Simulation summary

an O dangling bond (backed by one Si) near the interface of SiO2 on Si(001) (model 3), 5.3 Å into the amorphous SiO2 from interface 1, total charge 0, reaction: O-H + H′2 → O-H′ + HH′; HSE06 + transition-state theory with a kT/h prefactor (remark: one path at one site in one model; the products have a lower arrangement; this method missed its lab check); log10(k$_{rev}$/s⁻¹) with zero-point energy correction at 125 °C: -23.4; log10(k$_{rev}$/s⁻¹) with zero-point energy correction at 400 °C: -8.3